Within PBE+D3(BJ), Mg3SiGe2N6 (space group P31c) is found to have a hole conductivity effective mass (directional harmonic mean) of 0.873 m0. Within GGA-PBEsol, a 2D form of lithium bismuth bromide LiBiBr4 (+1% biaxial strain in its plane) is found to have a hole conductivity effective mass (directional harmonic mean) of 1.060 m0, an E(ε) − E(0) of 0.647 meV per atom and an avg. in-plane σ2D (tension > 0) of 0.231 N/m. Mg2GeO4 (space group Fd-3m) was studied in rev-vdW-DF2, where its hole conductivity effective mass (directional harmonic mean) equals 0.918 m0. TiGeN2O (space group Cc) (+0.75% shear strain between [001] and [100]) was studied in WC, where its hole conductivity effective mass (directional harmonic mean) equals 2.004 m0. Within r2SCAN+rVV10, ordered AlSe0.75S0.25 (space group P3m1) (+2.4% biaxial strain in the (0001) plane, other dimensions held) is found to have a hole conductivity effective mass (directional harmonic mean) of 0.565 m0. Within GGA-PBE, cubic strontium zirconate (+1% biaxial strain in the (111) plane) is found to have a hole conductivity effective mass (directional harmonic mean) of 1.312 m0, an E(ε) − E(0) of 2.340 meV per atom and an average in-plane normal stress (+ tensile, − compressive) of 2.690 GPa. Within PBE+D3(BJ), ordered Hf0.75Zr0.25S1.5Se0.5 (space group Pm) (+4.5% biaxial strain in the (001) plane) is found to have a hole conductivity effective mass (directional harmonic mean) of 0.639 m0, an E(ε) − E(0) of 40.08 meV per atom and an average in-plane normal stress (+ tensile, − compressive) of 6.051 GPa. CdHgZnS3 (space group Imm2) was studied in AM05, where its hole conductivity effective mass (directional harmonic mean) equals 0.244 m0. Within AM05, Au2O3 (space group Fdd2) (+1.6% uniaxial strain along [001]) is found to have a hole conductivity effective mass (directional harmonic mean) of 2.254 m0, an E(ε) − E(0) of 0.450 meV per atom and a uniaxial stress σ (positive in tension) of 0.710 GPa. Ge3SO6 (space group Cmcm) was studied in rev-vdW-DF2 (remark: doubtful), where its hole conductivity effective mass (directional harmonic mean) equals 3.778 m0. Within GGA-PBE, CsGeBrCl2 (space group P4/mmm) is found to have a hole conductivity effective mass (directional harmonic mean) of 0.096 m0. Within GGA-PBE, a 2D form of ordered Sb2S0.5Se2.5 is found to have a hole conductivity effective mass (directional harmonic mean) of 0.713 m0. Within DFT-LDA, ordered SnS0.5Te0.25Se0.25 (space group Pm) (+1.2% biaxial strain in the (001) plane) is found to have a hole conductivity effective mass (directional harmonic mean) of 1.300 m0. Li2CuTeS3I (space group Cm) (+2% biaxial strain in the (010) plane) was studied in GGA-PBE, where its hole conductivity effective mass (directional harmonic mean) equals 0.746 m0 and its E(ε) − E(0) equals 2.513 meV per atom. Within GGA-PBEsol, SnSi4C5 (space group R3m) (-1.5% uniaxial strain along [11-20]) is found to have a hole conductivity effective mass (directional harmonic mean) of 0.595 m0, an E(ε) − E(0) of 3.257 meV per atom and a uniaxial stress σ (positive in tension) of -6.085 GPa. Within PW91, AlH3 (space group R-3c) (remark: doubtful) is found to have a hole conductivity effective mass (directional harmonic mean) of 3.982 m0.